Computed values

## Mn2Co21B6 (Fm-3m), -1.5% (001) biaxial strain
DFT (r2SCAN) results
remark: doubtful
cell volume per atom: 10 Å³/atom

## chalcopyrite CuAlSe2
DFT-PBEsol results
ΔEf: -0.6 eV per atom